Formula & Space group & Theory & Atomic volume [Å³/atom] \\
\hline
Mn3N2 (manganese(II) nitride) & R-3c & PET-OMat-S (machine-learned potential) & 9.2 \\
Zr2TiC2 & C2/m & PET-OMat-S (machine-learned potential) & 14.6 \\